Hf2Si in I4/mcm, Sn at the Si position, 1 out of 8
functional: MS1
density of states within about 0.4 eV of the Fermi level: 0.447 states/eV per atom

NpAsSe in P4/nmm, neutral Se vacancy, 24-atom cell
functional: DFT (LDA)
density of states within about 0.4 eV of the Fermi level: 2.159 states/eV per atom
spin polarisation near the Fermi level: 88.43 %
net spin moment of the cell: 30.31 μB
largest spin moment on one atom: 3.447 μB

VMoMnFeAl in R3m
functional: optB88-vdW
density of states within about 0.4 eV of the Fermi level: 0.664 states/eV per atom

Cr2GaC MAX phase in P63/mmc, W substituting for Cr, 1 in 16
functional: DFT (r2SCAN)
density of states within about 0.4 eV of the Fermi level: 0.784 states/eV per atom

Ru5Co in P-3m1, Ni at the Co position, doped with 25% nickel
functional: DFT-PBEsol
density of states within about 0.4 eV of the Fermi level: 0.933 states/eV per atom
spin polarisation near the Fermi level: -2.12 %
largest spin moment on one atom: 1.191 μB

Ti3Ta2NbRu6 in I4/mmm, neutral antisite Nb on the Ta sublattice, 24-atom supercell
functional: hybrid DFT (HSE06)
density of states within about 0.4 eV of the Fermi level: 0.705 states/eV per atom

AgCuIn4 in Cccm, neutral Cu interstitial, 36-atom supercell
functional: hybrid DFT (HSE06)
density of states within about 0.4 eV of the Fermi level: 0.299 states/eV per atom

orthorhombic CaVO3 in Pnma, Na substituting for V, 1 in 8
functional: hybrid DFT (HSE06)
remark: doubtful: the cell isn't fully relaxed
density of states within about 0.4 eV of the Fermi level: 0.083 states/eV per atom